At the r2SCAN level, VNi (P4/nmm) shows a DOS near E_F (about ±0.2 eV) of 0.775 states/eV per atom and an avg. Fermi velocity v_F of 2.908 10⁵ m/s.
At the PBEsol level, orthorhombic Al5Ni6Pb (No. 65) shows a lowest zone-center optical phonon frequency (negative if imaginary) of 53.31 cm-1.